Calculated properties

amorphous InGaZnO4, Ga atom (bonded to 4 O; 3.98 Å from the defect) at an O vacancy holding one H (charge +1; as H on metal; the missing O was bonded to 2 In and 1 Ga; nearest metals Ga at 1.9 Å, In at 2.1 Å, In at 2.7 Å, In at 3.5 Å and In at 3.6 Å)
functional: LAK on r2SCAN geometries
remark: such values missed their lab check; a learned potential made the glass
quadrupole coupling C_Q of ⁷¹Ga: -11.6 MHz

CF2 on the Si(100)-(2×1):F surface, one F on every dimer atom, molecularly adsorbed at 0.85 per nm²
functional: r2SCAN+rVV10
remark: at best metastable, as a reacted form is lower in r2SCAN+rVV10
net Bader charge on the adsorbate: 0.04 e
vacuum level shift on adsorption: -0.36 eV

hydroxylated monoclinic HfO2(-111) surface (2.3 terminal OH/nm², 2.3 bridging OH/nm²), N atom (in C4H12NSi; bonded to 2 C and Si, and to Hf of the surface) of the adsorbed product of the step O-H* + SiMe2(NMe2)2 → O-SiMe2(NMe2)* + HNMe2, adsorbed at an areal density of 0.76/nm²
functional: HSE06 ΔSCF on r2SCAN+rVV10 geometries
remark: not checked against measurements; the product may have lower forms
core-level N 1s binding-energy shift (relative to N bonded to 2 C and Si in gaseous SiMe2(NMe2)2): 0.38 eV

SiF4 on the Ni/Si-terminated (111) surface of NiSi
functional: rev-vdW-DF2
zero-point energy change on adsorption: 0.02 eV
net Bader charge on the adsorbate: -0.06 e
work function change on adsorption (one adsorbate per 1.16 nm²): -0.03 eV
highest harmonic wavenumber of the adsorbate: 983 cm-1

ZnO (P63mc) with Br on 6.25% of the O sites (2.6×10²¹ cm⁻³), periodic array of neutral dopants, at the undoped r2SCAN lattice, no spin-orbit coupling
functional: HSE06 on r2SCAN geometries
remark: this method missed its lab check
computed change in the band gap on doping (between the host-like band edges): -0.253 eV

clean (110) surface of GaAs, reaction CBr4(g) → CBr3* + Br* (dissociative adsorption; CBr3 goes to the As atom and Br to the Ga atom) at two bonded surface atoms (bare Ga and bare As), 1.35 nm² supercell
functional: RPBE//r2SCAN+rVV10
remark: not checked against measurements
adsorption energy before reaction (negative if bound): 0.42 eV
reaction energy (from the separated reactants to the product): -0.82 eV

an isolated pair of neutral O and Sr atoms, lowest electronic state found, relative to the separate atoms
functional: scalar-relativistic MP2
remark: not checked against measurements
interaction energy (1.6 Å apart): -2.769 eV

wurtzite GaN:Be (18.8% of cation sites) with compensating N vacancies (6.25% of N sites), relaxed lattice parameters and positions (zero stress), one Ga39Be9N45 SQS, no configurational averaging
functional: HSE06
remark: not checked against measurements
lattice constant a: 3.147 Å
lattice constant c: 5.101 Å